According to HSE12, a (010)-oriented CaPtSi surface (space group Pnma) (4.3 Å film) has a calculated bandgap of 0.00 eV.

According to HSE12s, NaBaTa2O6 (space group C2/m) has a DOS within ~0.4 eV of E_F of 0.154 states/eV per atom.

At the r2SCAN meta-GGA level, a neutral Y monovacancy in LiYPo2 (space group R-3m) (28-atom cell) shows an average outward displacement of the defect's nearest neighbors of -0.057 Å and a maximum host-atom displacement of 0.081 Å.

According to vdW-DF-cx, a neutral Rh monovacancy in RhPt2Zn4 (space group I4/mmm) (28-atom cell) has a DOS within ~0.4 eV of E_F of 0.339 states/eV per atom.

At the HSE06 hybrid DFT level, a (001)-oriented LiBeN surface (space group P21/c) (11.8 Å film) shows a calculated bandgap of 2.65 eV.

At the DFT (PBEsol) level, a neutral Ru vacancy (site 2 of 3) in TiRu3P2 (space group Pmc21) (24-atom cell) shows a DOS within ~0.4 eV of E_F of 0.617 states/eV per atom.

At the DFT (PBEsol) level, the (100) surface of Sr2Cu3O5 (space group Cmmm) (3.9 Å film) shows a DOS within ~0.2 eV of E_F of 0.599 states/eV per atom.

According to r2SCAN+rVV10, a (010)-oriented LaCrS3 surface (space group Pnma) (3.8 Å film) has a maximum site-projected spin moment of 2.717 μB.